Calculated properties

α-cristobalite SiO2(101) slab with 4.9 single Si–OH groups per square nanometer of surface, reaction O-SiMe(OMe)2* + H2O → O-SiMe(OH)(OMe)* + MeOH (co-reactant's ligand exchange; following O-H* + SiMe(OMe)3 → O-SiMe(OMe)2* + MeOH; the grafted Si is bonded to one O of the surface), simulation cell of area 1.63 nm² by HSE06-D3(BJ)//r2SCAN+rVV10 with a CCSD(T) cluster correction (remark: r2SCAN+rVV10 missed its lab check on barriers; a higher saddle may lie on the way) => activation barrier (from the adsorbed state) 1.43 eV, transition-state energy (relative to the separated reactants) 0.74 eV, reverse barrier (from the adsorbed products) 1.41 eV
GaN(10-10) with one NH2 on each top Ga and one H on each top N, recoil ejection of Ga(NH2) from the surface, COM kick to Ga(NH2) along the outward normal, 3 Ga-N bonds to slab, group's Ga at depth 2.47 Å from topmost atom, A_cell = 0.99 nm², T = 0 K by PBEsol on r2SCAN geometries (remark: not checked against measurements) => frozen-atom removal energy (to take neutral Ga(NH2) far away with every atom frozen) 7.49 eV
zinc-blende SiC, C-site B (B_C), μ_tot(q = 0) = 1 μB, μ_tot(q = -1) = 0 μB by r2SCAN meta-GGA (remark: such barriers missed their lab check, and real ones can be far lower) => classical capture barrier from the configuration-coordinate curves (electron capture at charge 0) 0.52 eV
HfZrO4 [Pc, monoclinic], Al–Ti complex (Al_Hf–Ti_Hf), polar orthorhombic phase, Hf and Zr in alternate (001) planes, charge -2, spin 1/2, about C1 symmetry, nucleus: Zr with 7 O at 2.05 to 2.24 Å, 3.39 Å from the atom with the most spin by PBEsol on HSE06 geometries (remark: hardly checked against measurements for such a metal; the isotropic part lacks core polarization) => axial ⁹¹Zr hyperfine coupling b (A∥ = a + 2b) 0.06 MHz
hydroxylated monoclinic HfO2(001), with 7.6 bridging OH per nm², N atom (in C8H25N4Sn; bonded to 2 C and Sn; accepting an H bond from O) of reacted Sn(NMe2)4 (turned into C8H25N4Sn (with H from the slab, on Hf and O)), coverage 0.95 per nm² by PBEsol ΔSCF on r2SCAN+rVV10 geometries (remark: not checked against measurements; other products may be lower) => core-level N 1s binding-energy shift (relative to N bonded to 2 C and Sn in gaseous Sn(NMe2)4) -0.11 eV
the reaction Rh(cyclo[CCHCHCHCH])(CH2CHCHCH2)* → Rh(CH2CHCHCH2)* + cyclo[CCHCHCHCH]* on Rh(211) by harmonic transition-state theory on RPBE//rev-vdW-DF2 (remark: an adsorbate's ring lies on the surface, and has nearly left its metal; no saddle, and the path may rise further) => log10 of the forward rate constant in s⁻¹ (200 °C) 7.7, log10 of the forward rate constant in s⁻¹ (300 °C) 8.6, log10 of the forward rate constant in s⁻¹ (400 °C) 9.2
1T-HfS2 [P-3m1, trigonal], Hf-site Rh (Rh_Hf) by r2SCAN+rVV10 with HSE06 band edges (remark: a further charge may be stable) => highest stable charge 0.00 e, lowest stable charge -1 e
amorphous In-Ga-Zn oxide (In:Ga:Zn = 2:3:1), O atom (neighbours Ga at 1.85 Å (which has 4 O), Ga at 1.88 Å (5 O), In at 2.14 Å (5 O)), defect-free, quenched sample 2, rearranged to a lower form, 1 eV broadening, energy scale calibrated to ZnO's measured peak by r2SCAN with a full core hole (remark: such values missed their lab check; a learned potential made the glass) => onset of the O K-edge absorption (where the cross-section reaches 0.25 Mb) 532.07 eV, centroid of the O K-edge absorption (over 528 to 548 eV) 538.92 eV, peak energy of the O K-edge absorption (1st of 3 peaks) 534.0 eV, peak energy of the O K-edge absorption (2nd of 3 peaks) 539.3 eV, peak energy of the O K-edge absorption (3rd of 3 peaks) 546.9 eV
S at the symmetric (20-21)[1-210] tilt GB in Ru (hcp), GB solute coverage = 1.39 atoms nm⁻² by r2SCAN meta-GGA (remark: this method missed its lab check) => segregation energy from its most stable site in bulk Ru (negative if bound) (most stable site) -1.59 eV
cubic HfC [Fm-3m, cubic], solute Os atoms, Δμ_i ≤ 0 and vacancy E_f ≥ 0 as the only bounds on the rich limits, no limits from other compounds by RPBE on r2SCAN geometries (remark: not checked against measurements) => equilibrium activation energy of diffusion as an interstitial, from its most stable site (Hf-rich) 6.70 eV, equilibrium activation energy of diffusion as an interstitial, from its most stable site (C-rich) 7.82 eV
amorphous In-Ga-Zn oxide (In:Ga:Zn = 4:1:1), In atom (neighbours O at 2.12, 2.13, 2.15, 2.16 and 2.19 Å; H at 1.94 Å; nearest metal In at 2.98 Å; 1.94 Å from the defect) at an O vacancy holding one H (charge +1; as H on metal; the missing O was bonded to 4 In; nearest metals In at 2.1 Å, In at 2.3 Å, In at 2.5 Å, In at 2.6 Å and Ga at 3.3 Å) by r2SCAN meta-GGA (remark: not checked against measurements; a learned potential made the glass; without the cell's charged background, about 0.2 eV higher per unit of positive charge; with the core hole its sign may differ) => initial-state In 1s binding-energy shift (relative to its element's mean in the defect-free film) 0.24 eV, initial-state In 1s binding-energy shift (relative to the same atom without the defect) 0.38 eV
m-ZrO2, Zr-site Os (Os_Zr), charge -1, spin 1/2, about C1 symmetry, nucleus: O with 3 Zr at 2.14 to 2.29 Å and 1 Os at 2.21 Å, 2.21 Å from the atom with the most spin by HSE06 hybrid DFT => isotropic ¹⁷O hyperfine coupling a -3.76 MHz, axial ¹⁷O hyperfine coupling b (A∥ = a + 2b) -2.26 MHz, quadrupole coupling eQVzz/h of ¹⁷O -2.50 MHz, field-gradient asymmetry η 0.36, net spin on the atom (in its Voronoi cell) 0.015 electrons, net p spin on the atom (in its PAW sphere) 0.003 electrons
splitting of chemisorbed CH3CH(CH3)NCHCHNC(CH2)CH3 into adsorbed CH3C(CH2)NCHCHNC(CH3)CH3 and a hydrogen adatom on Al-terminated NiAl(100) by harmonic transition-state theory on RPBE//rev-vdW-DF2 => log10 of the forward rate constant in s⁻¹ (200 °C) 9.4, log10 of the forward rate constant in s⁻¹ (300 °C) 10.1, log10 of the forward rate constant in s⁻¹ (400 °C) 10.5, log10 of the backward rate constant in s⁻¹ (300 °C, per site at unit coverages) 8.5, log10 of the reaction probability per collision from the gas (300 °C) 0.0
MgO, Mg-site Ni (Ni_Mg), charge +1, spin 1/2, about D4h symmetry, nucleus: Mg with 6 O at 2.08 to 2.11 Å, 4.23 Å from the atom with the most spin, mean of 2 alike by r2SCAN on HSE06 geometries (remark: the isotropic part lacks core polarization) => isotropic ²⁵Mg hyperfine coupling a -2.26 MHz, axial ²⁵Mg hyperfine coupling b (A∥ = a + 2b) -0.38 MHz
Nb, Nb-vacancy-assisted migration of Nb-site Cr, path: the lowest for long-range travel by DFT (PBEsol) (remark: this method makes the host too soft in shear; an unconfirmed saddle; this method missed its lab check) => slope of the migration barrier with tensile biaxial strain in the (110) plane (minimum over orientations) -67 meV/%, slope of the migration barrier with tensile biaxial strain in the (110) plane (maximum over orientations) 35 meV/%, slope of the migration barrier with tensile strain under uniaxial stress along [100] -10 meV/%
In-Ga-O in the amorphous phase (In:Ga at. ratio 2:1), O atom (bonded to 3 In and 1 Ga at 2.00 to 2.17 Å), no defects, quench #5 by r2SCAN meta-GGA (remark: such values missed their lab check; a learned potential made the glass; the sign means little, as η is near 1) => quadrupole coupling C_Q of ¹⁷O 2.16 MHz, field-gradient asymmetry η 0.91
In-Zn-O in the amorphous phase (In:Zn at. ratio 1:2), Zn atom (bonded to 4 O at 1.93 to 2.06 Å), no defects, quench #3 by HSE06 on r2SCAN geometries (remark: such values missed their lab check; a learned potential made the glass) => quadrupole coupling C_Q of ⁶⁷Zn -15.1 MHz
cubic Si [Fd-3m, cubic], Mg substituting for Si at an undissociated screw dislocation, Burgers vector 1/2⟨110⟩, line along ⟨110⟩, core structure: glide set, reconstructed with a double period, one defect per 15.4 Å of line by r2SCAN meta-GGA => distance from Mg to its nearest atom (at the core, charge 0) 2.52 Å, Löwdin charge of Mg (at the core, charge 0) 1.41 e, distance of its best site from the core's centre (charge 0) 3.8 Å, excess Voronoi volume of its best site in the clean core (charge 0) 1.9 %
AlN(10-10) with one OH on each surface Al atom and one H on each surface N atom, C atom (bonded to 3 H and N; one of 8 alike) of intact adsorbed Hf(NMe2)4, adsorbed at a surface density of 1.08 × 10¹⁴ per cm² by HSE06 ΔSCF on r2SCAN+rVV10 geometries (remark: its lab check passed, but had no case like this; the surface is metastable, as it has a lower form; at best metastable, as a reacted form is lower) => core-level C 1s binding energy (from the vacuum level of the adsorbate-free surface, calibrated to one measured line) 289.98 eV
reaction Al(hfac)(CH3)2* → Al(hfac)(CH3)* + CH3* on Al/Cu-terminated η2-CuAl(001) (axes b < c < a), hfac: hexafluoroacetylacetonate by harmonic transition-state theory on r2SCAN+rVV10//rev-vdW-DF2 (remark: the same calculation in rev-vdW-DF2 missed its lab check on barriers) => log10 of the forward rate constant in s⁻¹ (200 °C) 6.7, log10 of the forward rate constant in s⁻¹ (300 °C) 7.8, log10 of the forward rate constant in s⁻¹ (400 °C) 8.5, log10 of the backward rate constant in s⁻¹ (300 °C, per site at unit coverages) 2.1, log10 of the reaction probability per collision from the gas (300 °C) 0.0
SiO2 on Si(001), Si atom (bonded to 4 Si at 2.34 to 2.36 Å; 3.0 Å from the defect's centre; 6.5 Å into the Si from the interface) at interstitial H (charge +1; 7.0 Å into the Si from the interface) in a stack by r2SCAN ΔSCF on HSE06 geometries (remark: atoms' shifts narrowly missed their lab check; one small model of the interface; the frozen core made Si's shifts 12% too large in test molecules) => core-level Si 2p binding-energy shift (relative to the mean line inside the Si without the defect) 0.42 eV
reaction Zr(MeCp)2(CH3)* → Zr(MeCp)(CH3)* + (MeCp)* on Al-terminated D023-ZrAl3(110) by rev-vdW-DF2 (remark: this method missed its lab check; the barrier may be far too high, as the path may not begin at the reactant's lowest pose; an earlier saddle may be higher) => activation barrier from the adsorbed reactant 0.90 eV
c-In2O3, In-site Co (Co_In), In sublattice position coordinated by 6 O atoms, mean separation 2.18 Å, total spin magnetization 1 μB (charge state +1), 2 μB (charge state 0), metastable state of the 0 defect by HISS (remark: a lower electronic state was found; such values missed their lab check) => emission width at 0 K (electron capture at charge +1) 0.51 eV
amorphous In-Ga-Zn oxide (In:Ga:Zn = 1:3:6), Ga atom (with a share of the trapped electrons; neighbours O at 1.94, 1.94 and 2.08 Å; nearest metal Ga at 2.37 Å; 0.96 Å from the defect) at an O vacancy (charge 0; the missing O was bonded to 2 Ga and 1 Zn; nearest metals Ga at 1.0 Å, Ga at 2.0 Å, Zn at 2.4 Å, Zn at 3.1 Å and Zn at 3.6 Å) by r2SCAN meta-GGA (remark: such values missed their lab check; a learned potential made the glass) => quadrupole coupling C_Q of ⁷¹Ga 26.8 MHz, field-gradient asymmetry η 0.67
reaction MnI(CO)3(g) + e⁻ → MnI(CO)2⁺(g) + CO(g) + 2e⁻ by CCSD(T)//ωB97X-D3(BJ) (remark: not checked against measurements; a large triples correction; a ground state's spin is unsure) => thermochemical threshold energy at 0 K 7.98 eV
In-Zn-O in the amorphous phase (In:Zn at. ratio 1:1), O atom (bonded to 4 In; 3.54 Å from the defect) at interstitial H (charge -1; as a hydroxyl; nearest metals Zn at 2.4 Å, Zn at 2.5 Å, Zn at 2.6 Å, Zn at 2.8 Å and In at 3.3 Å) by r2SCAN meta-GGA (remark: not checked against measurements; a learned potential made the glass; it may ionize in a larger cell; metals trap two of the electrons, and in HSE06 such forms are almost never as stable as charge +1; without the cell's charged background, about 0.2 eV higher per unit of positive charge; with the core hole its sign may differ) => initial-state O 1s binding-energy shift (relative to its element's mean in the defect-free film) -0.42 eV, initial-state O 1s binding-energy shift (relative to the same atom without the defect) 0.02 eV
B substituting for one Ni atom in the outermost layer of the ferromagnetic Ni(111) surface by RPBE on rescaled rev-vdW-DF2 geometries (remark: the same calculation in rev-vdW-DF2 missed its lab check on pure metals) => substitution energy (B taken from gaseous BH3 minus 3/2 H2, Ni returned to ferromagnetic solid Ni) -0.46 eV, segregation energy (from the like site 4.0 Å deep, negative if this site is favored) -0.45 eV
PSG with a 1:8 P:Si atomic ratio (modeled as Si32P4O74), reaction P=O + HCl → P(Cl)-OH of one molecule with one P=O bond, at one 1.45 Å P=O bond chosen for both a low-energy transition state and a low-energy product, with the attacked P bonded to 4 O and the double-bonded O bonded to 1 P by PBE0-D3(BJ) on r2SCAN+rVV10 geometries (remark: barely checked against measurements; the glass is a bond-switching model; probably about 0.2 eV too low, to judge by coupled cluster on molecules; a higher saddle may lie on the way) => transition-state energy (relative to the free gas and the empty glass) 0.98 eV, activation barrier (from the molecule's lowest state beside the bond) 0.06 eV
Ga-Zn-O in the amorphous phase (Ga:Zn at. ratio 1:2), Zn atom (bonded to 4 O; 2.81 Å from the defect) at interstitial H (charge +1; as a hydroxyl; nearest metals Zn at 2.5 Å, Zn at 2.5 Å, Zn at 2.5 Å, Zn at 2.8 Å and Zn at 2.8 Å) by r2SCAN meta-GGA (remark: such values missed their lab check; a learned potential made the glass) => quadrupole coupling C_Q of ⁶⁷Zn -20.9 MHz, field-gradient asymmetry η 0.75
the aqueous cleavage of the Si-O bond of Si(OSiH3)2(OCH3)-OSiH3 (a cluster model of SiO2) by H3PO4, 3 further explicit waters, etchant at 1 mol/L, associative path by ωB97M-V/C-PCM//B3LYP-D4 (remark: this method missed its lab check; in ωB97M-V/SMD it lies below a neighboring minimum, so is no barrier from that side) => Gibbs energy of the third transition state relative to the separated reactants (Si-O breaks, 25 °C) 71.9 kJ/mol
amorphous Si3N4 with 4.3 NH2 and 4.3 NH per nm², surface Si atom (bonded to 3 N, and to O of the adsorbate; 1.8 Å below the adsorbate-free surface's top heavy atom) beside reacted 2,2,6,6-tetramethyl-3,5-heptanedione (enol) (inserted into a surface Si-N bond), coverage 0.43 per nm² by r2SCAN+rVV10 (remark: one small patch, and a learned potential made the glass; the surface is metastable, as it has a lower form; other products may be lower) => shortest bond length Si-N 1.71 Å, longest bond length Si-N 1.80 Å, bond length Si-O (to the adsorbate) 1.66 Å
amorphous Ga2O3, O atom (bonded to 3 Ga at 1.83 to 1.93 Å), no defects, quench #7 by HSE06 on r2SCAN geometries (remark: such values missed their lab check; a learned potential made the glass) => quadrupole coupling C_Q of ¹⁷O 5.70 MHz